GGA-PBEsol predicts that a free-standing 2D crystal of MgMn₂O₈ has an ionization energy of 8.4 eV.
r²SCAN predicts that the (100) surface of InGa₃ (I4/mmm, #139) (8.1 Å slab) has a mean distance to the nearest neighbour of 2.863 Å, a distance between the film's outermost nuclei of 6.968 Å and a shortest distance between two atoms of 2.748 Å.
HSE06 predicts that Fe on the Mn site (FeMn) in manganese ditelluride (P-3m1, #164) (1 in every 9 substituted) (remark: doubtful: the k-mesh, or the interpolation on it, may be too coarse) has a net spin moment of the cell of 26.24 μB.
vdW-DF3-opt1 predicts that neutral antisite C on the Al sublattice (CAl) in Zr₃W₃Al₂C₄ (P-3m1, #164) (48-atom host supercell, chemical potentials taken from the elemental phases) (remark: doubtful: it includes the strain energy of another functional's geometry) has a formation energy of 4.0 eV.
LDA predicts that Cl on the O site (ClO) (site 3 of 3) in Y₂ZrO₅ (C2/c, #15) (1 in every 20 substituted) has a net spin moment of the cell of 1 μB and a largest spin moment on one atom of 0.262 μB.
r²SCAN predicts that Nb on the Ge site (NbGe) in alpha-cristobalite germania (P4₁2₁2, #92) (1 in every 8 substituted) has a lattice constant a of 5.135 Å, a lattice constant c of 7.171 Å, a mean distance from the doped site to its 4 nearest neighbours of 1.868 Å and a change in volume per atom of 7.018 %.
MACE-MPA-0 (machine-learned potential) gives BaNbRhAs₂ (I-4m2, #119) a lowest optical phonon at the zone centre (negative if imaginary) of 49.29 cm⁻¹.
PBEsol+SOC predicts that Mg₅Au₆Ga (C2/m, #12) (remark: doubtful) has a density of states within about 0.4 eV of the Fermi level of 0.316 states/eV per atom.
SevenNet-l3i5 (machine-learned potential) gives the (110) surface of RhCoZnAl (F-43m, #216) (4.1 Å slab) a surface energy of 1.6 J/m2.
r²SCAN+rVV10 predicts that the (010) surface of SrTa2O6 (C2/m) (5.8 Å film) has an ionization energy of 6.7 eV.
r²SCAN-L predicts that Nb₄AuSiC₂ (P-6m2, #187) has a density of states within about 0.4 eV of the Fermi level of 0.499 states/eV per atom.
PET-OMat-S (machine-learned potential) predicts that Se on the Sb site (SeSb) (site 4 of 6) in In₅Al₃Sb₈ (Amm2, #38) (1 in every 16 substituted) has a substitution energy of -0.6 eV.